Calculated properties

Q: What does harmonic transition-state theory on rev-vdW-DF2 give for the reaction RhCp(CO)2* → Rh(CO)2* + (Cp)* on Rh(211) precovered with 1.7 (Cp) per nm² (1.78 nm² cell) (remark: this method missed its lab check on clean surfaces' barriers; the layer rearranges into a higher form than its reference, and a lower one may exist; an adsorbate's ring lies on the surface, and has nearly left its metal; the search may have missed a lower arrangement of the layer; may be too fast, as any rise to the separated fragments isn't counted)?
A: The log10 of the forward rate constant in s⁻¹ (200 °C) is 8.4, the log10 of the forward rate constant in s⁻¹ (300 °C) is 9.4 and the log10 of the forward rate constant in s⁻¹ (400 °C) is 10.0.

Q: What does harmonic transition-state theory on rev-vdW-DF2 give for the reaction Ir(CH2CH)(C2H4)(acac)* → Ir(C2H4)(acac)* + CH2CH* on Ir(100) (acac: acetylacetonate) (remark: this method missed its lab check on barriers)?
A: The log10 of the forward rate constant in s⁻¹ (200 °C) is 5.1, the log10 of the forward rate constant in s⁻¹ (300 °C) is 6.6, the log10 of the forward rate constant in s⁻¹ (400 °C) is 7.7 and the log10 of the backward rate constant in s⁻¹ (300 °C, per site at unit coverages) is 2.1.

Q: What does harmonic transition-state theory on optB88-vdW//rev-vdW-DF2 give for the breakup of surface-bound CCC into adsorbed C2 and a C adatom on the (10-15) face of ruthenium already carrying 14.8 oxygen atoms per square nanometer (1.35 nm² cell) (remark: the same calculation in rev-vdW-DF2 missed its lab check on clean surfaces' barriers; the surface itself rearranges; the layer rearranges into a higher form than its reference, and a lower one may exist; the search may have missed a lower arrangement of the layer; only an estimate, as no saddle converged)?
A: The log10 of the forward rate constant in s⁻¹ (200 °C) is 6.0, the log10 of the forward rate constant in s⁻¹ (300 °C) is 7.2, the log10 of the forward rate constant in s⁻¹ (400 °C) is 8.1 and the log10 of the backward rate constant in s⁻¹ (300 °C, per site at unit coverages) is 4.3.

Q: What does harmonic transition-state theory on optB88-vdW//rev-vdW-DF2 give for the reaction MoO2F2* → MoOF2* + O* on Mo(110) precovered with 14.3 Al per nm² (1.12 nm² cell) (remark: the same calculation in rev-vdW-DF2 missed its lab check on clean surfaces' barriers; an adsorbed state may be short-lived; it may split as it lands; may be too fast, as any rise to the separated fragments isn't counted)?
A: The log10 of the forward rate constant in s⁻¹ (200 °C) is 8.4, the log10 of the forward rate constant in s⁻¹ (300 °C) is 9.2 and the log10 of the forward rate constant in s⁻¹ (400 °C) is 9.7.

Task: estimate the harmonic transition-state theory on rev-vdW-DF2 result for Co(CH2CHCH2)(CO)3* dissociation to Co(CH2CHCH2)(CO)2* and CO* on the Si-terminated CoSi2(111) surface at a precoverage of 8.1 Cl nm⁻² (1.49 nm² cell) (remark: this method missed its lab check on clean surfaces' barriers; the surface itself rearranges; the layer rearranges into a higher form than its reference, and a lower one may exist; the barrier may be far too high, as the top wasn't joined to the reactant; no saddle, as the path falls straight to the products; may be too fast, as any rise to the separated fragments isn't counted).
Answer: log10 of the forward rate constant in s⁻¹ (200 °C) 5.9, log10 of the forward rate constant in s⁻¹ (300 °C) 6.9 and log10 of the forward rate constant in s⁻¹ (400 °C) 7.5